Calculated properties

r2SCAN gives Ge3N4 (I-43d) (at 15 GPa) a V/N of 11 Å^3/atom. HSE06@PBE gives InGaAlN3 (Cm) (biaxially strained by -1.2% in the (010) plane) a calculated min. direct gap of 2.429 eV. MACE-MPA-0 (machine-learned potential) gives Ta2VAl9 (Fmmm) a wavenumber of the lowest-lying optical phonon at the Brillouin zone centre (negative if imaginary) of 87.03 cm^-1. PBEsol gives CoAuAgPb (R-3m) (at 5 GPa) a net spin moment of 0.3 Bohr magnetons per atom.